formula & system & theory & remark & relative TS energy ΔE$_{TS}$ (w.r.t. the gas-phase reactant and guest-free glass) [eV] & reaction barrier measured from the molecule's most stable state beside the bond [eV] \\
\hline
densified amorphous SiO2 & reaction Si-O + HF → Si-F + H-O of one molecule with one Si-O bond, at one 1.63 Å bond picked as typical, with the attacked Si bonded to 4 O, and the leaving O to 2 Si at an angle of 131° to the bond & r²SCAN+rVV10 & barely checked against measurements; the glass is a bond-switching model; probably about 0.2 eV too low, to judge by coupled cluster on molecules; the highest of 2 saddles & 1.00 & 1.42 \\